Within SCAN+rVV10, Ti_Ag in α-silver gallium oxide (sublattice concentration 1/7) (remark: doubtful: it includes the strain energy of another functional's geometry) is found to have an energy of substitution of -0.94 eV.
Within PET-MAD-S 1.6 (machine-learned potential), S_Se in Pd5ZnSe (P4/mmm, no. 123) (sublattice concentration 1/4) is found to have an energy of substitution of -0.04 eV.
Within DFT (r2SCAN), C_B (site 1 of 2) in Ga2AlB2As5 (Cm, no. 8) (sublattice concentration 1/12) (remark: doubtful) is found to have an energy of substitution of 2.94 eV.
Hf_Cr (14-fold site) in δ-chromium metal (sublattice concentration 1/32) was studied in r²SCAN+SOC (remark: doubtful: it includes the strain energy of another functional's geometry), where its energy of substitution equals 1.45 eV.
Within r²SCAN+rVV10, Ge_Al in AgZn2AlO4 (I-42m, no. 121) (sublattice concentration 1/4) is found to have an energy of substitution of 3.95 eV.
Within MACE-MPA-0 (machine-learned potential), P_O (2-fold site) in PdHgRh2O6 (Cmmm, no. 65) (sublattice concentration 1/18) is found to have an energy of substitution of 1.84 eV.
Within PET-OMat-S (machine-learned potential), Ti substituting for Fe in Fe2B (I4/mcm) (1 in 16) is found to have an energy of substitution of -0.59 eV.
Within PET-MAD-S 1.6 (machine-learned potential), Sb_Se (next to 3 Cd and 1 Hg) in Cd4Hg3S5Se2 (Cm, no. 8) (sublattice concentration 1/6) is found to have an energy of substitution of 2.10 eV.
Within DFT-PBEsol, Ca_Y (8-fold site) in LaY3Ag2 (P4/mmm, no. 123) (sublattice concentration 1/12) is found to have an energy of substitution of 0.05 eV.
Ba_Ca in SrCaAuN (P21/m, no. 11) (sublattice concentration 1/8) was studied in MACE-MPA-0 (machine-learned potential), where its energy of substitution equals 1.19 eV.
Hg_Ag (5-fold site) in Ag2Mo2O7 (silver dimolybdate) (P-1, no. 2) (sublattice concentration 1/8) was studied in DFT-PBEsol (remark: doubtful), where its energy of substitution equals 0.35 eV.
Within PET-OMat-S+D3(BJ) (machine-learned potential), Bi substituting for Se (site 1 of 2) in ε-InSe (P-6m2) (1 in 16) is found to have an energy of substitution of 1.90 eV.